Simulation summary

Crystal  Space group  Functional  Result
BaAuH2  P21/c  r²SCAN  electron density of states mass 2.6 m_e; effective density of conduction states at 300 K 1e+20 per cm³; distance to the next conduction band 0.00 eV; hole mass 0.62 m_e; hole density of states mass 0.72 m_e; effective density of valence states at 300 K 1.5e+19 per cm³
YAgSe2  R-3m  r2SCAN+rVV10  electron density of states mass 0.48 m_e; effective density of conduction states at 300 K 8.4e+18 per cm³; distance to the next conduction band 1.20 eV; hole mass 0.59 m_e; hole density of states mass 0.93 m_e; effective density of valence states at 300 K 2.3e+19 per cm³
K2MgBe2Se4  C2/m  r²SCAN  mean Bader charge (K) 0.81 e; mean Bader charge (Mg) 1.68 e; mean Bader charge (Be) 1.64 e; mean Bader charge (Se) -1.64 e
La2YTe4  I-42d  r2SCAN+rVV10  mean Bader charge (La) 1.61 e; mean Bader charge (Y) 1.78 e; mean Bader charge (Te) -1.25 e